RuIrCo (P3m1, no. 156) / rSCAN / near-Fermi-level density of states (DOS, window half-width ≈ 0.4 eV): 1.040 states/eV per atom / largest single-site spin moment (m_max): 1.860 μ_B
NbSeTe (P3m1), -2.4% biaxial strain in the (0001) plane / LDA / near-Fermi-level density of states (DOS, window half-width ≈ 0.4 eV): 0.782 states/eV per atom
MoNbAl4 (P2, no. 3) / optB86b-vdW / near-Fermi-level density of states (DOS, window half-width ≈ 0.4 eV): 0.767 states/eV per atom
IrNiSi4 (R-3m, no. 166), with the lattice vectors of CoNiSi4 / PBEsol / near-Fermi-level density of states (DOS, window half-width ≈ 0.4 eV): 0.216 states/eV per atom
NbCo2NiSi2 (Pmn2_1, no. 31), with the lattice vectors of VCo2NiSi2 / PBEsol / near-Fermi-level density of states (DOS, window half-width ≈ 0.4 eV): 0.678 states/eV per atom
HgSTe4 (Pmmn, no. 59) / r²SCAN (remark: doubtful) / near-Fermi-level density of states (DOS, window half-width ≈ 0.4 eV): 0.479 states/eV per atom
W3ReS2Se6 (Pm, no. 6), +1.5% biaxial strain parallel to (001) / r2SCAN+rVV10 / near-Fermi-level density of states (DOS, window half-width ≈ 0.4 eV): 0.210 states/eV per atom
NbMo2ReS8 (P-6m2, no. 187), -0.5% biaxial strain parallel to (0001) / PBE+D3(BJ) / near-Fermi-level density of states (DOS, window half-width ≈ 0.4 eV): 0.399 states/eV per atom / spin polarization near the Fermi level: 8.80 % / largest single-site spin moment (m_max): 0.339 μ_B / elastic strain energy: 0.793 meV atom⁻¹ / mean in-plane stress σ∥ (positive = tensile): -1.118 GPa
HfW7N8 (Cmmm), on the lattice of HfNb7N8 / r²SCAN / near-Fermi-level density of states (DOS, window half-width ≈ 0.4 eV): 0.482 states/eV per atom
HfW3Mo2N6 (C2/m), at 2 GPa / PW91 / near-Fermi-level density of states (DOS, window half-width ≈ 0.4 eV): 0.376 states/eV per atom
Ti3Mo3Al2C4 (P3m1) / PBEsol / near-Fermi-level density of states (DOS, window half-width ≈ 0.4 eV): 0.419 states/eV per atom
NiAs-type CrSb / LDA / near-Fermi-level density of states (DOS, window half-width ≈ 0.4 eV): 0.624 states/eV per atom / spin polarization near the Fermi level: 27.03 % / largest single-site spin moment (m_max): 2.575 μ_B; vs measured: ordered moment = 2.7 μB (hexagonal, for Cr, neutron diffraction)
ordered Ta0.5Nb0.5N (P3m1, no. 156), pressure: 10 GPa / r²SCAN / near-Fermi-level density of states (DOS, window half-width ≈ 0.4 eV): 0.261 states/eV per atom
ordered WSe0.75Te1.25 (Pm, no. 6), +1.5% biaxial strain parallel to (001) / optB88-vdW / near-Fermi-level density of states (DOS, window half-width ≈ 0.4 eV): 0.280 states/eV per atom / elastic strain energy: 6.191 meV atom⁻¹ / mean in-plane stress σ∥ (positive = tensile): 2.474 GPa
WSiC2 (P3m1, no. 156), P3m1 site ordering, fraction of unlike pairs = 38% / rev-vdW-DF2 / near-Fermi-level density of states (DOS, window half-width ≈ 0.4 eV): 0.378 states/eV per atom
xifengite (Fe5Si3), -2% biaxial strain parallel to (0001) / RPBE / near-Fermi-level density of states (DOS, window half-width ≈ 0.4 eV): 0.820 states/eV per atom / spin polarization near the Fermi level: -46.68 % / largest single-site spin moment (m_max): 1.816 μ_B; vs measured: unstrained Fe5Si3 (D8_8 (Mn5Si3 type), P63/mcm): ordered moment = 1.55 μB (for Fe, 0 K, 6g site)
Ti2Ni (Fd-3m, no. 227), pressure: 6 GPa / WC (remark: doubtful: the average over energy may be far from the value at the Fermi level itself, and can even change the other way) / near-Fermi-level density of states (DOS, window half-width ≈ 0.4 eV): 1.431 states/eV per atom
RhCo3Ni4Al8 (P4/mmm) / LDA / near-Fermi-level density of states (DOS, window half-width ≈ 0.4 eV): 0.503 states/eV per atom
Ru2Co2Cu3Al7 (P4mm) / r²SCAN / near-Fermi-level density of states (DOS, window half-width ≈ 0.4 eV): 0.335 states/eV per atom / spin polarization near the Fermi level: 1.28 % / largest single-site spin moment (m_max): 0.719 μ_B
Fe6PtPd5 (P4/mmm) / PBE / near-Fermi-level density of states (DOS, window half-width ≈ 0.4 eV): 0.773 states/eV per atom / spin polarization near the Fermi level: -57.89 % / largest single-site spin moment (m_max): 2.947 μ_B
Al3V3N8 (P-6, no. 174) / LDA (remark: doubtful) / near-Fermi-level density of states (DOS, window half-width ≈ 0.4 eV): 0.160 states/eV per atom
Hf5Nb3N8 (P2/m, no. 10), -1.5% strain along the [100] axis, no transverse cell relaxation / revPBE / near-Fermi-level density of states (DOS, window half-width ≈ 0.4 eV): 0.316 states/eV per atom
ZrTaNb4N6 (P3m1, no. 156), pressure: 10 GPa / LDA / near-Fermi-level density of states (DOS, window half-width ≈ 0.4 eV): 0.431 states/eV per atom
Si6O (P-31c) / WC / near-Fermi-level density of states (DOS, window half-width ≈ 0.4 eV): 0.343 states/eV per atom
HfSi (Cmcm, no. 63) / AM05 / near-Fermi-level density of states (DOS, window half-width ≈ 0.4 eV): 0.372 states/eV per atom
GeInSb3Te7 (P3m1) / PBEsol / near-Fermi-level density of states (DOS, window half-width ≈ 0.4 eV): 0.205 states/eV per atom
VPt3Se8 (P-3m1, no. 164) / LDA / near-Fermi-level density of states (DOS, window half-width ≈ 0.4 eV): 0.411 states/eV per atom / spin polarization near the Fermi level: 36.24 % / largest single-site spin moment (m_max): 1.416 μ_B
Ta2WMo3C6 (Cm, no. 8), +3% uniaxial strain parallel to [001] / PBEsol / near-Fermi-level density of states (DOS, window half-width ≈ 0.4 eV): 0.456 states/eV per atom
ordered W0.5Mo0.5Al5 (P312, no. 149) / revPBE / near-Fermi-level density of states (DOS, window half-width ≈ 0.4 eV): 0.185 states/eV per atom
MgAgN (Pnma, no. 62), +1.6% strain along the [100] axis, no transverse cell relaxation / PBE / near-Fermi-level density of states (DOS, window half-width ≈ 0.4 eV): 0.168 states/eV per atom
RuCo2Ni2Si10 (R3m), at 4.5 GPa / SCAN / near-Fermi-level density of states (DOS, window half-width ≈ 0.4 eV): 0.250 states/eV per atom
IrCu3Al8 (C222, no. 21), +3% biaxial strain parallel to (001) / PW91 / near-Fermi-level density of states (DOS, window half-width ≈ 0.4 eV): 0.417 states/eV per atom